Calculated properties

## amorphous In-Zn oxide (In:Zn = 2:1), O atom (bonded to 3 In; 2.83 Å from the defect) at an O vacancy holding two H (charge +2; as one H on metal and a hydroxyl; the missing O was bonded to 3 In and 1 Zn; nearest metals In at 2.1 Å, In at 2.1 Å, In at 2.6 Å, Zn at 2.9 Å and In at 3.2 Å)
r2SCAN results
remark: not checked against measurements; a learned potential made the glass; without the cell's charged background, about 0.2 eV higher per unit of positive charge; with the core hole its sign may differ
O 1s binding energy shift in the initial-state approximation, relative to the O mean in the pristine film: 0.01 eV
change in the atom's initial-state O 1s binding energy on introducing the defect: 0.12 eV

## oxidation of the Ge-Ge bond of cluster-model germanium, Ge(OH)$_{3}$-GeH$_{3}$, by H$_{2}$O$_{2}$ with added NH$_{3}$ in water, 3 further explicit waters, etchant at 1 mol/L, its parts already together, multistep oxidation
PBE0-D3(BJ)/SMD//B3LYP-D4 results
remark: this method missed its lab check
relative Gibbs energy of the pre-reactive complex (25 °C, separated reactants as zero): 19.0 kJ/mol
Gibbs free energy of the first transition state (Ge-O bond formation and H transfer) relative to the separated reactants at 25 °C: 41.8 kJ/mol
free energy ΔG of the reaction intermediate referenced to infinitely separated reactants (adduct, 25 °C): 38.4 kJ/mol
Gibbs free energy change from the free reactants to the second transition state (Ge–O bond forms as the Ge–Ge and O–O bonds break, with 2 hydrogen transfers) at 25 °C: 87.4 kJ/mol
Gibbs energy ΔG of the post-reactive complex relative to the reactants at infinite separation (25 °C): -328.1 kJ/mol

## amorphous In-Ga-Zn oxide (In:Ga:Zn = 2:1:3), O atom (bonded to 1 In, 2 Ga and 1 Zn; 3.09 Å from the defect) at interstitial H (charge -1; as a hydroxyl; nearest metals Ga at 2.3 Å, In at 2.7 Å, Zn at 2.7 Å, In at 2.9 Å and In at 3.0 Å)
r2SCAN results
remark: such values missed their lab check; a learned potential made the glass; the structure isn't a minimum in HSE06; it may ionize in a larger cell; metals trap two of the electrons, and in HSE06 such forms are almost never as stable as charge +1; the sign means little, as η is near 1
¹⁷O C_Q: -2.46 MHz
electric-field-gradient (EFG) asymmetry η: 0.95

## SiHI$_{2}$ on the Si-terminated (10$\bar{1}$2) surface of TaSi$_{2}$ precovered with 7.9 Br/nm², 1.53 nm² cell
optB88-vdW//rev-vdW-DF2 results
remark: the same calculation in rev-vdW-DF2 missed its lab check on clean surfaces; the surface itself rearranges; the layer has a lower arrangement that the search missed; may include a further rebuilding of the surface
E$_{form}$ (ref. HI(g), SiH$_{4}$(g), H$_{2}$(g)): -1.11 eV

## reaction Ru(CO)* → Ru* + CO* on Al-terminated RuAl(100) precovered with 16.7 O per nm², 1.07 nm² cell
harmonic transition-state theory on r2SCAN+rVV10//rev-vdW-DF2 results
remark: the same calculation in rev-vdW-DF2 missed its lab check on clean surfaces' barriers; the surface itself rearranges; the layer rearranges into a lower form than its reference; the layer has a lower arrangement that the search missed; may include the slab's own magnetism; counts from the reactant's rearranged layer; the top may be too high, as its layer is in a higher form than the reactant's; only an estimate, as no saddle converged; may be too fast, as any rise to the separated fragments isn't counted
log10 of the forward rate constant in s⁻¹ at 200 °C: -1.3
log10 of the forward rate constant in s⁻¹ at 300 °C: 1.2
log10 of the forward rate constant in s⁻¹ at 400 °C: 3.0

## Si(100)-(2×1), with one H on each dimer atom, etch step (*Si)2(*SiH)SiI + I(g) → (*Si)2SiI2 + *SiH• (I• breaking the Si-Si dimer bond), 1.18 nm² cell
rev-vdW-DF2//r2SCAN+rVV10 results
remark: not checked against measurements; without the halogen atom's spin-orbit coupling
reactant adsorption energy before reaction (negative means binding): -0.62 eV

## amorphous phase of In-Ga-Zn-O with 1:3:2 cation stoichiometry, O atom (neighbours Ga at 1.88 Å (which has 4 O), Ga at 2.00 Å (4 O), Zn at 2.12 Å (5 O), In at 2.29 Å (5 O)), defect-free, quenched sample 6, 1 eV broadening, energy scale calibrated to ZnO's measured peak
r2SCAN with half a core hole results
remark: such values missed their lab check; a learned potential made the glass
oxygen K-edge XAS onset (0.25 Mb cross-section threshold): 532.40 eV
absorption-weighted mean photon energy ⟨E⟩ at the O K edge from 528 to 548 eV: 538.70 eV
photon energy of the 1st of 2 absorption maxima at the oxygen K edge: 536.6 eV
photon energy of O K-edge absorption peak 2 of 2: 539.3 eV

## indium gallium oxide (amorphous, 2 In per 1 Ga), Ga atom (bonded to 4 O; 3.71 Å from the defect) at interstitial H (charge -1; as H on metal; nearest metals Ga at 1.6 Å, In at 2.3 Å, In at 2.9 Å, In at 3.5 Å and In at 3.6 Å)
r2SCAN results
remark: such values missed their lab check; a learned potential made the glass; usually not the lowest form at this charge; includes a lasting rearrangement of the glass
gallium-71 quadrupolar coupling C_Q: 22.0 MHz
electric-field-gradient (EFG) asymmetry η: 0.10

## product complex of the gas-phase reaction Hf(CH3)2Cp2 + SiH(NH2)3 → HfH(CH3)2Cp + Si(NH2)3(cyclo[CHCHCHCHCH]), singlet; second reactant: a molecular model of a hydride on nitride; surface modeled: silicon nitride
PBE0-D3(BJ)//ωB97X-D3(BJ) results
remark: not checked against measurements
H − H(separated reactants) at 298 K: 75.3 kJ/mol

## indium gallium oxide (amorphous, 1 In per 2 Ga), O atom (bonded to 1 In and 2 Ga; 2.85 Å from the defect) at an O vacancy holding one H (charge -1; as H on metal; the missing O was bonded to 1 In and 3 Ga; nearest metals Ga at 1.7 Å, Ga at 1.9 Å, Ga at 2.2 Å, In at 2.5 Å and Ga at 3.4 Å)
HSE06 on r2SCAN geometries results
remark: such values missed their lab check; a learned potential made the glass; it may ionize in a larger cell; metals trap two of the electrons, and in HSE06 such forms are almost never as stable as charge +1
¹⁷O C_Q: 5.12 MHz

## cleavage of the Si–O bond by aqueous HF$_{2}$⁻ in the Si(OH)$_{3}$-OSi(OSiH$_{3}$)$_{3}$ cluster model of SiO$_{2}$, 3 further explicit waters, etchant at 1 mol/L, associative path
ωB97M-V/C-PCM//B3LYP-D4 results
remark: this method missed its lab check
Gibbs free energy barrier at 25 °C (largest rise from the reactants or any preceding minimum): 56.0 kJ/mol
log10(k$_{Eyring}$/s⁻¹) per bond at 25 °C with 1 mol/L etchant: 3.0

## freestanding (101)-oriented tetragonal Hf$_{0.5}$Zr$_{0.5}$O$_{2}$ (P42/nmc) thin film with a thickness of 6 cation layers, indexed on a 3.6 × 3.6 × 5.2 Å cell, Hf and Zr in alternate planes, with 2 H2O taken up on each face, doped with 1 Ti for Hf per 45 Å² cell, dopants in the outermost cation layer at the face with the higher vacuum level before doping
r2SCAN+rVV10 results
remark: not checked against measurements
ΔE$_{sol}$ (host + rutile TiO$_{2}$ → doped host + monoclinic HfO$_{2}$): -0.057 eV per Ti

## adsorbed Bi 2-mer on O-modified Mo(110) (2×1 adlayer, θ = 1/2, threefold-coordinated sites), lowest flat-lying form
r2SCAN+rVV10 results
closest Bi···Bi contact within the cluster: 3.03 Å
shortest bond length to surface Mo: 2.84 Å
cluster charge by Bader (QTAIM) partitioning: 0.16 e
net spin magnetisation of the cluster by Hirshfeld partitioning: 0.0 Bohr magnetons
cluster adhesion energy referenced to the unrelaxed gas-phase cluster in its supported shape (positive means bound): 3.91 eV

## amorphous Ga-Zn oxide (Ga:Zn = 5:1), O atom (neighbours Ga at 1.80 Å (which has 4 O), Ga at 1.87 Å (4 O), Ga at 2.17 Å (5 O)), defect-free, quenched sample 5, 1 eV broadening, energy scale calibrated to ZnO's measured peak
r2SCAN with half a core hole results
remark: such values missed their lab check; a learned potential made the glass
oxygen K-edge XAS onset (0.25 Mb cross-section threshold): 532.57 eV
absorption-weighted mean photon energy ⟨E⟩ at the O K edge from 528 to 548 eV: 539.28 eV
photon energy of the 1st of 4 absorption maxima at the oxygen K edge: 534.6 eV
photon energy of O K-edge absorption peak 2 of 4: 536.9 eV
energy position of peak 3 of 4 in the O K-edge absorption spectrum: 538.7 eV
energy of the 4th of 4 peaks in the oxygen K-edge X-ray absorption spectrum: 545.4 eV

## amorphous phase of In-Ga-Zn-O with 2:3:1 cation stoichiometry, Ga atom (bonded to 5 O; to 4 O without the defect; 2.47 Å from the defect) at interstitial H (charge -1; as a hydroxyl; nearest metals Ga at 2.5 Å, In at 2.7 Å, Ga at 2.9 Å, In at 2.9 Å and Ga at 3.1 Å)
LAK on r2SCAN geometries results
remark: such values missed their lab check; a learned potential made the glass; metals trap two of the electrons, and in HSE06 such forms are almost never as stable as charge +1
gallium-71 quadrupolar coupling C_Q: 28.0 MHz

## wurtzite GaN (P6$_{3}$mc), defect pair of the F interstitial and a Ge substitutional on Ga (F$_\text{i}$–Ge$_\text{Ga}$), charge 0, Cs symmetry, local vibrational mode: the 4th highest of 8 found about its light atoms, mostly of atoms other than the defect's F, in a phonon gap
r2SCAN results
remark: its lab check passed, but had no case like this; further local modes may be missing
mode frequency (harmonic): 519 cm^-1

## amorphous Ga-Zn oxide (Ga:Zn = 1:2), O atom (neighbours Ga at 1.88 Å (which has 3 O), Zn at 1.95 Å (4 O), Zn at 2.01 Å (4 O), Zn at 2.17 Å (4 O); 3.53 Å from the defect) at an O vacancy holding one H (charge 0; as H on metal; the missing O was bonded to 2 Ga and 1 Zn; nearest metals Zn at 1.6 Å, Ga at 1.9 Å, Ga at 2.1 Å, Zn at 3.1 Å and Zn at 3.5 Å)
r2SCAN results
remark: a learned potential made the glass; this form is never the stable one in HSE06
integrated s spin density within the atom's PAW sphere: 0.006 electrons
p-projected spin density integrated over the atomic PAW sphere: 0.075 electrons

## α-cristobalite SiO$_{2}$(101) at a hydroxyl coverage of 4.9 nm⁻² (one OH per silanol Si), reaction O-SiH(NMe2)2* + OH → O-SiH(NMe2)(NMeCH2)* + H2O (hydrogen abstraction by a radical; following O-H* + SiH(NMe2)3 → O-SiH(NMe2)2* + HNMe2; the grafted Si is bonded to one O of the surface), 1.63 nm² cell
HSE06-D3(BJ)//r2SCAN+rVV10 results
remark: not checked against measurements; an electron probably moves, or a bond changes, on adsorption; the surface has already gained unpaired spins
E$_{ads}$ before reaction (negative = bound): -1.59 eV

## gaseous MoCp2Br, name: bromobis(cyclopentadienyl)molybdenum
G0W0@ωB97X-D3(BJ)//ωB97X-D3(BJ) results
remark: not checked against measurements
ionization energy of occupied level 13, counted from the highest, degenerate levels grouped: 14.1 eV
ionization energy of occupied level 14, counted from the highest, degenerate levels grouped: 14.1 eV
ionization energy of occupied level 15, counted from the highest, degenerate levels grouped: 14.4 eV
ionization energy of occupied level 16, counted from the highest, degenerate levels grouped: 17.9 eV
ionization energy of occupied level 17, counted from the highest, degenerate levels grouped: 18.2 eV
ionization energy of occupied level 18, counted from the highest, degenerate levels grouped: 18.6 eV

## diamond(111), with one H on each top C atom, after replacing 4.6 H per nm² by Cl, removal of one surface atom as CCl2(g), 0.88 nm² cell
r2SCAN+rVV10 results
remark: not checked against measurements; an upper bound
energy of removal at the most favourable site found, using surface ligands where any are needed: 10.10 eV

## 4H-CSi, defect pair of the H interstitial and a Ti substitutional on Si (H$_\text{i}$–Ti$_\text{Si}$), on the quasi-cubic site of Si, net spin 1 μB at charge 0 and 0 μB at charge -1, in a metastable form at charge 0
HSE06 results
remark: one charge is never the lowest (negative U); such barriers missed their lab check, and real ones can be far lower
classical electron capture barrier at charge 0 from the configuration coordinate diagram: 1.70 eV
Marcus barrier for conduction-band electron capture by the 0 charge state: 2.23 eV
classical hole trapping barrier from configuration-coordinate potential energy curves, defect charge -1 before capture: 0.16 eV
Marcus barrier for hole capture in charge state -1: 0.05 eV

## 2H-WSe$_{2}$ (P63/mmc) substitutionally doped with phosphorus to 3.2×10²⁰ cm⁻³ (1% of the selenium sites), bulk layered crystal, periodic array of neutral dopants, at the undoped r2SCAN+rVV10 lattice, no spin-orbit coupling
r2SCAN on r2SCAN+rVV10 geometries results
remark: not checked against measurements; the mass is rough, as the band is strongly mixed
v$_{doped}$/v$_{undoped}$ (band velocity at the Fermi surface, supercell folding corrected): 0.89

## pristine (010) surface of β-Ga$_{2}$O$_{3}$, ordered monolayer of the thiol C10H5F17S (R-SH → RS* + H*, R = 1H,1H,2H,2H-perfluorodecyl, H* on a surface anion)
r2SCAN+rVV10 on rev-vdW-DF2 geometries results
remark: this kind of calculation missed its lab check
surface coverage giving the lowest energy per molecule, out of 1.46 and 2.91: 1.46 molecules/nm²

## NTa$_{2}$ (P$\bar{3}$1m), In substitutional on Ta (In$_\text{Ta}$)
r2SCAN results
remark: not checked against measurements
In impurity formation energy, referenced to bulk In and bulk Ta: 3.24 eV

## InAs (F-43m), in compression along [110], other stresses relaxed
PBEsol results
remark: past the first instability in r2SCAN
true compressive stress at 14% compression: 11.9 GPa
true compressive stress at 16% compression: 13.0 GPa
true compressive stress at 16.6% compression: 13.2 GPa
true compressive stress at 18% compression: 12.7 GPa

## the aqueous oxidation of the Si-Si bond of SiHF2-SiH3 (a cluster model of silicon) by H2O2 with F⁻, 3 further explicit waters, etchant at 1 mol/L, its parts already together, multistep oxidation
PBE0-D3(BJ)/SMD//B3LYP-D4 results
remark: this method missed its lab check; the change with temperature is unreliable
common logarithm of the transition-state theory (TST) rate per bond per second with 1 molar pre-associated etchant at 80 °C: 6.0

## Ge-I, Pt interstitial (Pt$_\text{i}$), neutral, 1e20 defects/cm³
PBEsol (partly with r2SCAN force constants) + T-matrix and Boltzmann transport results
remark: the same calculation in r2SCAN missed its lab check; from a small supercell, whose images affect the defect strongly; the host's gap nearly or wholly closes in this functional; rough, as an atom is too loosely held to be harmonic; sensitive to a small gap between the defect's levels
average phonon-defect scattering rate at 0.5 THz due to force-constant changes only: 0.054 ns⁻¹
average phonon-defect scattering rate at 1 THz due to force-constant changes only: 53 ns⁻¹
average phonon-defect scattering rate at 1.5 THz due to force-constant changes only: 15 ns⁻¹
average phonon-defect scattering rate at 2 THz due to force-constant changes only: 92 ns⁻¹
average phonon-defect scattering rate at 3 THz due to force-constant changes only: 91 ns⁻¹
average phonon-defect scattering rate at 4 THz due to force-constant changes only: 72 ns⁻¹

## amorphous phase of In-Ga-Zn-O with 1:4:1 cation stoichiometry, Ga atom (neighbours O at 1.84, 1.86 and 1.94 Å; H at 1.58 Å; nearest metal Ga at 3.09 Å; 1.58 Å from the defect) at an O vacancy holding one H (charge +1; as H on metal; the missing O was bonded to 2 Ga and 1 Zn; nearest metals Ga at 1.7 Å, Ga at 2.2 Å, Zn at 2.7 Å, Ga at 2.9 Å and Ga at 3.5 Å)
LAK ΔSCF on r2SCAN geometries results
remark: not checked against measurements; a learned potential made the glass; without the cell's charged background, about 0.2 eV higher per unit of positive charge
Ga 2p core-level binding energy shift relative to the Ga average in the defect-free film: 0.15 eV

## amorphous HfO$_{2}$/amorphous InGaZn$_{4}$O$_{7}$ heterostructure, Hf atom (bonded to 6 O at 1.96 to 2.26 Å; 3.0 Å from the defect's centre; 3.0 Å into the amorphous HfO2 from the interface) at an O vacancy with added 2 H (charge +4; 1.8 Å into the amorphous HfO2 from the interface) in a stack
PBEsol ΔSCF on HSE06 geometries results
remark: atoms' shifts narrowly missed their lab check; one small model of the interface; includes a wider rearrangement of the stack; the passivant doesn't stay bonded at the defect; the frozen core made Hf's shifts 21% too large in test molecules
Hf 4f BE shift (reference: mean peak position inside the amorphous HfO$_{2}$, defect absent): 0.66 eV
ΔE$_{init}$(Hf 4f) relative to the mean binding energy inside defect-free a-HfO$_{2}$: 0.64 eV
Hf 4f final-state shift, referenced to the mean peak position in the interior of the pristine amorphous HfO$_{2}$: 0.02 eV

## freestanding (112)-oriented tetragonal Hf$_{0.5}$Zr$_{0.5}$O$_{2}$ (P42/nmc) thin film with a thickness of 8 cation layers, indexed on a 3.6 × 3.6 × 5.2 Å cell, Hf and Zr in alternate planes, with 2 H2O taken up on each face per 37 Å² cell
r2SCAN+rVV10 results
remark: not checked against measurements; it may have no barrier to the lower form; sensitive to the arrangement of H; only metastable
mean length of the bonds from μ_3-OH to cations on the higher-vacuum-level face: 2.31 Å
mean Bader charge on OH coordinated to 3 cations on the higher-vacuum-level side: -0.70 e

## Al4Sb3As (P-43m), interstitial Li, an ordered alloy
HSE06 results
remark: a lower state may be missing; this method missed its lab check
highest thermodynamically stable charge state: 1 e
lowest stable charge state q: 0.00 e

## pristine monoclinic ZrO$_{2}$(001), etch step *Zr + *OH + HCl(g) → *Zr-Cl + H2O(g) (HCl turning OH into H2O; once the site has reacted with 1 HCl), 1.07 nm² cell
RPBE//r2SCAN+rVV10 results
remark: not checked against measurements; includes a rearrangement after desorption; the reference surface relaxed to a lower form; the surface is metastable, as it has a lower form
E$_{des}$ of the gaseous product: -0.34 eV